Simulation summary

Ba2MgCd (space group P4/mmm) by HSE => theoretical bandgap 0.00 eV
Ba2MgBi2 (space group Cmc21), (110) face, 14.4 Å thick by GGA-PBEsol => theoretical Eg^dir 0.595 eV
Ba5Ge2Bi (space group I4/mcm), neutral Ba interstitial, 32-atom cell, from the pure elements by r²SCAN+SOC (remark: doubtful: it includes the strain energy of another functional's geometry) => ΔEf 1.88 eV
UAu2Al2 (space group Cmme), (110) face, 4.3 Å thick by PBEsol+SOC (remark: not the ground state) => E_surf 1.42 J/m²
CrSeI (space group P21/m) by HSE (remark: doubtful: it includes the strain energy of another functional's geometry) => E_f -0.81 eV atom⁻¹
Sc2TeS (space group P63/mmc) by HISS => N(E) within ~0.4 eV of EF 0.296 states/eV per atom
Nb2Mo2C3 (space group C2/m), Hf dopant on a Nb site, sublattice concentration 1/8 by AM05 => N(E) within ~0.4 eV of EF 0.405 states/eV per atom
La5Sn3O (space group Fmmm), F dopant on an O site, sublattice concentration 1/4 by GGA-PBEsol => N(E) within ~0.4 eV of EF 0.872 states/eV per atom
Pt4Ni5, (100)-oriented film, around 8 Å thick, {110} surface in the parent cubic setting, substitutional Fe on the outermost Ni sites by HSEsol (remark: doubtful: the cells may be in different spin or electronic states, so their differences needn't come from the stated change) => magnetization M 1.23 μ_B/atom
CaPdSi (space group P21/c) by HSE03 => N(E) within ~0.4 eV of EF 0.323 states/eV per atom
V4CrMn (space group P4/mmm), (110) face, 6.1 Å thick by HSE (remark: doubtful: it includes the strain energy of another functional's geometry) => E_surf 3.41 J/m²
Pt4In (space group I4/m), (100) surface, 6.3 Å film by r²SCAN+SOC (remark: doubtful) => N(E) within ~0.2 eV of EF 0.967 states/eV per atom
SrAu2Zn2 (space group Cmme) by SG4 => N(E) within ~0.4 eV of EF 0.430 states/eV per atom
Ta2TiSiC4 (space group P3m1), Bi dopant on a Ta site (site 1 of 2), sublattice concentration 1/8 by HSE => N(E) within ~0.4 eV of EF 0.236 states/eV per atom
Sr2Au3AgGa4 (space group P-4m2), neutral Sr vacancy defect, relative to the pure elements, supercell of 30 atoms by GGA-PBEsol => ΔEf 3.39 eV
Pt6Pd4Si5 (space group C2), Ir dopant on a Pt site (site 5 of 6), sublattice concentration 1/12 by MACE-MPA-0 (machine-learned potential) => substitutional energy 0.20 eV